Compound, Symmetry, Method, Remark, Energy of mixing from Ti6C2N and Ti6O2N in the P42/mnm structure [meV/atom]
Ti6CON, "P42nm, tetragonal", DFT-PBEsol, doubtful: the cell and its end members may not have kept one structure, -26.27